Calculated properties

At the r2SCAN meta-GGA level, Cd₃SnSe₄ (No. 121) (uniaxial strain ε = +1% along [100]) shows a strain energy Es of 0.160 meV per atom and a tension-positive uniaxial stress of 0.168 GPa. According to OFR2, Cu₂HgSiSe₄ (No. 121) ((001)-plane biaxial strain: -3%) has a strain energy Es of 9.151 meV per atom and a mean in-plane stress σ∥ (positive = tensile) of -2.298 GPa. At the HISS level, Y₃CuZn₂ (No. 123) shows an electronic DOS in a window of about ±0.2 eV centered on the Fermi energy of 0.589 states/eV per atom. According to r2SCAN-L, RbAu2PSe4 (I222) has a conduction-band effective mass of 0.90 m₀. At the HSE06 hybrid DFT level, TaRh₂Al (No. 123) shows a cell volume per atom of 14.3 A^3/atom. At the r2SCAN meta-GGA level, hexagonal ZnTe (No. 186) (ε_biax = +2.4% in the (101̄0) plane, all other strains zero) shows a total (electronic + ionic) dielectric constant of 10.9. As measured, unstrained ZnTe (F-43m) has a static permittivity of 10.1 (300 K). At the GGA-PBEsol level, Y₃ScIr₄ (No. 123) (remark: without LO-TO splitting) shows an ω_max(Γ) of 297 cm-1. According to Stillinger-Weber (force field), CdHgZn2Se3Te (P1) has a cell volume per atom of 26.7 A^3/atom.